DFT results

- SnO (Pnma): rev-vdW-DF2 Hill shear modulus 12.15 GPa, Young's modulus (Voigt–Reuss–Hill average) 29.87 GPa, ν (Hill average) 0.229
- InBPSb (P3m1): DFT (PBEsol) Hill shear modulus 47.39 GPa, Young's modulus (Voigt–Reuss–Hill average) 118.1 GPa, second-order elastic constant C11 145.2 GPa, second-order elastic constant C12 42.96 GPa, second-order elastic constant C13 29.90 GPa